Calculations on the reaction cyclo[CCCHCHCH]* → CCHCHCHC* on Mo(110) precovered with 10.7 O per nm² (supercell area of 1.12 nm²) with RPBE//rev-vdW-DF2 (remark: not checked against measurements; the layer rearranges into a higher form than its reference, and a lower one may exist; the layer has a lower arrangement that the search missed) yield a reaction energy (each species adsorbed separately) of 0.20 eV.
Calculations on the reaction Hf(NMe2)4 → C8H23HfN4* + H* (by C-H scission; Hf(NMe2)4 = tetrakis(dimethylamido)hafnium) at a full inhibitor layer of methanesulfonic acid (bound by MeSO3H → CH3SO3* + ½ H2; 5.7 per nm²), less one molecule per cell, on bare Ru(0001) slab (surface cell area 1.57 nm²) with r2SCAN+rVV10 (remark: not checked against measurements; a product has no bond to the surface, and might desorb; the inhibitors move aside, over an unknown barrier) yield a reaction energy (from the separated reactants to the adsorbed products) of -1.12 eV.
Calculations on the reaction Rh(EtCp)(chd)* → Rh(cyclo[CH2CHCHCHCHCH])(EtCp)* + H* on Rh(111) (chd: 1,3-cyclohexadiene) with rev-vdW-DF2 (remark: this method puts whole depositions too far uphill) yield a reaction energy (each species adsorbed separately) of -2.26 eV.
Calculations on SiFI2(ads) → SiFI(ads) + I(ads) on Si-terminated CoSi2(111) with r2SCAN+rVV10//rev-vdW-DF2 (remark: not checked against measurements) yield a reaction energy (each species adsorbed separately) of -0.50 eV.
With r2SCAN+rVV10, we obtain for the reaction [C2H3O2]* + Hf(NMe2)4 → NMe2* + [C2H3O2]Hf(NMe2)3 (Hf(NMe2)4 = tetrakis(dimethylamido)hafnium) at a full inhibitor layer of acetic acid (bound by AcOH + OH* → C2H3O2* + H2O; 3.4 per nm²) on amorphous SiO2 with 4.1 OH/nm² (surface cell area 1.45 nm²) (remark: not checked against measurements; one patch of a glass that a learned potential made; the slab has a lower form) a reaction energy (from the separated reactants to the adsorbed products) of -1.77 eV and a reaction energy (from the separated reactants to the separated products) of -0.75 eV.